{"formula": "monoclinic ZrO2", "sg": "P21/c", "case": "interstitial O, charge +1, spin 1/2, about C1 symmetry, nucleus: Zr with 8 O at 2.05 to 2.79 Å, 2.79 Å from the atom with the most spin", "xc": "r2SCAN on HSE06 geometries", "remark": "this charge is never the stable one", "⁹¹Zr quadrupole coupling constant C_Q [MHz]": -34.6, "spin-up minus spin-down electron count in the atom's Voronoi cell [electrons]": -0.003}
{"formula": "HfZrO4 (HZO)", "sg": "Pc", "case": "O-site N adjacent to a vacant O site, polar orthorhombic phase, Hf and Zr in alternate (001) planes, charge 0, spin 1/2, on the O site with 1 Hf and 2 Zr at a mean 2.11 Å and the O site with 2 Hf and 2 Zr at a mean 2.19 Å, about C1 symmetry, nucleus: Zr with 6 O at 2.10 to 2.22 Å, with the most spin", "xc": "DD-PBE0 on HSE06 geometries", "⁹¹Zr quadrupole coupling constant C_Q [MHz]": -53.1, "spin-up minus spin-down electron count in the atom's Voronoi cell [electrons]": 0.308}